Computed values

| Crystal | Symmetry | Case | Method | Largest lasting moment of a d shell in the paramagnet [μB] | Largest instantaneous moment of a d shell [μB] | Mass enhancement of the quasiparticles |
|---|---|---|---|---|---|---|
| (110)-oriented Fe₂La₂P₂N surface | #12 | 6.9-Å-thick slab | PBEsol+DMFT | 0.723 | 1.906 | 1.517 |